DFT results

zinc(II) oxide (ZnO), interstitial H neighboring a Cu dopant on a Zn site, charge +1, spin 1/2, about Cs symmetry, nucleus: Cu with 3 O at 1.84 to 1.90 Å and 1 H at 1.99 Å, part of the defect and with the most spin
functional: PBEsol on HSE06 geometries
remark: transition-metal guests' couplings missed their lab check; much of the isotropic part may be the PAW potential's error; the orbital term is left out, and may be large
⁶³Cu isotropic hyperfine constant: -94.8 MHz